DFT results

K2InHf2O2N3 (space group R-3m, #166), temperature: 300
functional: HSE06
lattice thermal conductivity along c at 300 K by the Boltzmann equation in HSE06: 2.65 W/(m K)

Ga2Al2GeO8 (space group C2/m, #12), temperature: 300
functional: HSE06
lattice thermal conductivity along c at 300 K by the Boltzmann equation in HSE06: 17.17 W/(m K)
rise in the lattice thermal conductivity in HSE06 at 300 K with one isotope of each element: 1.9 %

Si4C4O (space group P-3m1, #164), temperature: 300
functional: HSE06
lattice thermal conductivity along c at 300 K by the Boltzmann equation in HSE06: 148.36 W/(m K)

Al7Sn2GeSiSb7 (space group P3m1, #156), temperature: 300
functional: HSE06
lattice thermal conductivity along c at 300 K by the Boltzmann equation in HSE06: 30.65 W/(m K)

MgTiSb2O8 (space group Cmm2), temperature: 300, grain: 20
functional: HSE06
lattice thermal conductivity along c at 300 K by the Boltzmann equation in HSE06: 18.55 W/(m K)

AlN, temperature: 300
functional: HSE06
lattice thermal conductivity along c at 300 K by the Boltzmann equation in HSE06: 311.84 W/(m K)
experiment: thermal conductivity 285 W/(m K) (hexagonal)

BaLa3LuSi3O13 (space group P21, #4), temperature: 300
functional: HSE06
lattice thermal conductivity along c at 300 K by the Boltzmann equation in HSE06: 1.34 W/(m K)

Al2TiO5 (space group P-1, #2), temperature: 300
functional: HSE06
lattice thermal conductivity along c at 300 K by the Boltzmann equation in HSE06: 13.28 W/(m K)
experiment: Al2TiO5 (orthorhombic, Cmcm): thermal conductivity 2 W/(m K) (ceramic, 293 K)

MgZnO2 (space group P-4m2), temperature: 300
functional: HSE06
lattice thermal conductivity along c at 300 K by the Boltzmann equation in HSE06: 35.15 W/(m K)

rutile SnO2, temperature: 300
functional: HSE06
lattice thermal conductivity along c at 300 K by the Boltzmann equation in HSE06: 61.13 W/(m K)
experiment: thermal conductivity 51.4 W/(m K) (tetragonal, single crystal, along c, 298 K, laser flash)

BeSeO4 (space group I-4, #82), temperature: 300
functional: HSE06
lattice thermal conductivity along c at 300 K by the Boltzmann equation in HSE06: 11.18 W/(m K)

delafossite CuInO2 (space group R-3m), temperature: 300
functional: HSE06
lattice thermal conductivity along c at 300 K by the Boltzmann equation in HSE06: 41.92 W/(m K)

behierite (TaBO4), temperature: 300
functional: HSE06
lattice thermal conductivity along c at 300 K by the Boltzmann equation in HSE06: 55.76 W/(m K)

LaTaO4 (space group P21/c, #14), temperature: 300
functional: HSE06
lattice thermal conductivity along c at 300 K by the Boltzmann equation in HSE06: 1.35 W/(m K)

CaB2O4 (space group Pbcn), temperature: 300
functional: HSE06
lattice thermal conductivity along c at 300 K by the Boltzmann equation in HSE06: 2.02 W/(m K)

BeI2 (space group Pna21), temperature: 300
functional: HSE06
lattice thermal conductivity along c at 300 K by the Boltzmann equation in HSE06: 1.32 W/(m K)

W2MoO9 (space group P2, #3), temperature: 300
functional: HSE06
lattice thermal conductivity along c at 300 K by the Boltzmann equation in HSE06: 3.41 W/(m K)

zinc-blende MgS, temperature: 300
functional: HSE06
lattice thermal conductivity along c at 300 K by the Boltzmann equation in HSE06: 42.27 W/(m K)

BeGeAs2 (space group I-42d), temperature: 300
functional: HSE06
lattice thermal conductivity along c at 300 K by the Boltzmann equation in HSE06: 48.48 W/(m K)

AlGe2P (space group Pmm2, #25), temperature: 300
functional: HSE06
lattice thermal conductivity along c at 300 K by the Boltzmann equation in HSE06: 26.32 W/(m K)
rise in the lattice thermal conductivity in HSE06 at 300 K with one isotope of each element: 7.7 %

CuBe2BSe4 (space group I-42m), temperature: 300
functional: HSE06
lattice thermal conductivity along c at 300 K by the Boltzmann equation in HSE06: 18.80 W/(m K)

ZnBe2O3 (space group Imm2), temperature: 300
functional: HSE06
lattice thermal conductivity along c at 300 K by the Boltzmann equation in HSE06: 36.50 W/(m K)

ZrTiRu3RhAlSi (space group R3m, #160), temperature: 300
functional: HSE06
lattice thermal conductivity along c at 300 K by the Boltzmann equation in HSE06: 18.77 W/(m K)

CsKPdC2 (space group C2/m), temperature: 300
functional: HSE06
lattice thermal conductivity along c at 300 K by the Boltzmann equation in HSE06: 9.19 W/(m K)

CsBaSb (space group P63/mmc, #194), temperature: 300
functional: HSE06
lattice thermal conductivity along c at 300 K by the Boltzmann equation in HSE06: 0.66 W/(m K)

Li3Ti4NbO12 (space group R3, #146), temperature: 300
functional: HSE06
lattice thermal conductivity along c at 300 K by the Boltzmann equation in HSE06: 2.01 W/(m K)

SrPbLa2Ga2O8 (space group P21, #4), temperature: 300
functional: HSE06
lattice thermal conductivity along c at 300 K by the Boltzmann equation in HSE06: 1.15 W/(m K)

HgAl2SnP4 (space group I-4, #82), temperature: 300, grain: 50
functional: HSE06
lattice thermal conductivity along c at 300 K by the Boltzmann equation in HSE06: 8.82 W/(m K)
share of the lattice thermal conductivity in HSE06 at 300 K that is left in grains of 50 nm: 28 %

Cs4KSiBiAs2 (space group P21/m, #11), temperature: 300
functional: HSE06
lattice thermal conductivity along c at 300 K by the Boltzmann equation in HSE06: 0.19 W/(m K)

PbNb2O6 (space group Pbcn), temperature: 300
functional: HSE06
lattice thermal conductivity along c at 300 K by the Boltzmann equation in HSE06: 2.26 W/(m K)

2H-SiC (space group P63mc), temperature: 300
functional: HSE06
lattice thermal conductivity along c at 300 K by the Boltzmann equation in HSE06: 481.47 W/(m K)
experiment: SiC (4H, P63mc): thermal conductivity 345 W/(m K) (single crystal, along c, 300 K, semi-insulating)

GaSi2Se (space group P-3m1), temperature: 300
functional: HSE06+D3
lattice thermal conductivity along c at 300 K by the Boltzmann equation in HSE06: 1.49 W/(m K)